Simulation summary

Within HSE12, Zn2YSi2 in P4/mmm is found to have a calculated band gap of 0.00 eV. tetragonal Hg2ZnSeTe2 in #119 was studied in PET-MAD-S 1.6 (machine-learned potential), where its volume equals 31.1 Å³/atom. Within PBEsol, Ag2ZnSiS2Se2 in Fmm2 (on the lattice of Ag2ZnGeS2Se2) (remark: without LO-TO splitting) is found to have a highest zone-center phonon frequency of 443 cm-1. hexagonal ZrCuSn in #186 was studied in HSE06, where its elastic constant C33 equals 165.1 GPa, its elastic constant C44 equals 78.88 GPa, its Poisson's ratio (Hill average) equals 0.247, its longitudinal speed of sound in a polycrystal equals 5.077 km/s, its transverse speed of sound in a polycrystal equals 2.945 km/s and its elastic Debye temperature equals 366.3 K. Within HSE06, orthorhombic TiRhNiCu in #47 is found to have a density of states within about 0.2 eV of the Fermi level of 0.180 states/eV per atom, a mean Fermi velocity of 4.161 10⁵ m/s, a shear modulus (Hill average) of 94.90 GPa, a Young's modulus (Hill average) of 246.3 GPa, a Poisson's ratio (Hill average) of 0.298 and a longitudinal speed of sound in a polycrystal of 6.052 km/s. Within SG4, MgZr2Ge in P4/mmm is found to have a density of states within about 0.2 eV of the Fermi level of 0.822 states/eV per atom and a mean Fermi velocity of 3.780 10⁵ m/s. cubic MoNiAl2 in #225 ((001) biaxial strain, ε = +1%) was studied in r²SCAN (remark: without LO-TO splitting), where its highest zone-center phonon frequency equals 332 cm-1. Within LDA, monoclinic Cs2SiS3 in #12 is found to have a volume of 30.4 Å³/atom.